Computed values

[DFT (r2SCAN)] SrHgZn (No. 194): ρ_calc = 7.33 g/cc, decomposition energy (negative if stable) = 23 meV per atom, cohesive energy (E_coh) = 1.67 eV atom⁻¹, DOS at EF = 0.60 per eV per atom
[DFT (PBE)] NpRhSn (No. 189): ρ_calc = 11.86 g/cc, decomposition energy (negative if stable) = -65 meV per atom, cohesive energy (E_coh) = 5.10 eV atom⁻¹, DOS at EF = 1.50 per eV per atom
[DFT (r2SCAN)] thallium hexafluoroantimonate (TlSbF6) (No. 225): ρ_calc = 3.57 g/cc, decomposition energy (negative if stable) = 35 meV per atom, cohesive energy (E_coh) = 3.68 eV atom⁻¹
[DFT (r2SCAN)] trinickel disulfide (Ni3S2) (No. 113): ρ_calc = 5.98 g/cc, decomposition energy (negative if stable) = 40 meV per atom, cohesive energy (E_coh) = 4.37 eV atom⁻¹, DOS at EF = 0.67 per eV per atom; vs measured: Ni3S2 (R32): cohesive energy 4.3 eV per atom; Ni3S2 (heazlewoodite, R32): density 5.82 g/cm³
[DFT (r2SCAN)] Ta2Fe3Ni (No. 194): ρ_calc = 12.43 g/cc, decomposition energy (negative if stable) = 27 meV per atom, cohesive energy (E_coh) = 5.88 eV atom⁻¹, DOS at EF = 1.00 per eV per atom
[r2SCAN+rVV10] Mg3Mn4O8 (No. 166): ρ_calc = 4.50 g/cc, decomposition energy (negative if stable) = 53 meV per atom, cohesive energy (E_coh) = 5.21 eV atom⁻¹
[r2SCAN+rVV10] KAg2BS3 (P2/c): ρ_calc = 4.12 g/cc, decomposition energy (negative if stable) = 39 meV per atom, cohesive energy (E_coh) = 3.85 eV atom⁻¹
[r2SCAN+U] CoMnO4 (No. 15): ρ_calc = 4.66 g/cc
[r2SCAN+U+rVV10] titanium dibromide (TiBr2) (No. 227): ρ_calc = 4.22 g/cc, decomposition energy (negative if stable) = 9 meV per atom; vs measured: TiBr2 (CdI2 type, P-3m1): density 4.66 g/cm³ (X-ray diffraction)
[DFT (r2SCAN)] cubic double perovskite strontium chromium rhenium oxide: ρ_calc = 7.11 g/cc, decomposition energy (negative if stable) = -43 meV per atom, cohesive energy (E_coh) = 5.77 eV atom⁻¹, DOS at EF = 0.26 per eV per atom
[DFT (r2SCAN)] LiYSn (No. 194): ρ_calc = 5.11 g/cc, cohesive energy (E_coh) = 3.75 eV atom⁻¹, DOS at EF = 0.20 per eV per atom
[DFT (PBE)] Ni3Mn2F10 (C2/m): ρ_calc = 4.39 g/cc, decomposition energy (negative if stable) = 66 meV per atom, cohesive energy (E_coh) = 4.17 eV atom⁻¹
[DFT (r2SCAN)] Ba3Si4B4O17 (C2/c): ρ_calc = 4.03 g/cc, decomposition energy (negative if stable) = 28 meV per atom, cohesive energy (E_coh) = 6.50 eV atom⁻¹
[DFT (r2SCAN)] Ba3CaTa2O9 (P-3m1): ρ_calc = 7.21 g/cc, decomposition energy (negative if stable) = -70 meV per atom, cohesive energy (E_coh) = 6.66 eV atom⁻¹
[r2SCAN+U] MgVO2 (R-3m): ρ_calc = 4.61 g/cc, decomposition energy (negative if stable) = -2 meV per atom
[DFT (PBE)] K2PdBi2 (No. 63), no spin: ρ_calc = 5.22 g/cc, cohesive energy (E_coh) = 2.42 eV atom⁻¹, DOS at EF = 0.46 per eV per atom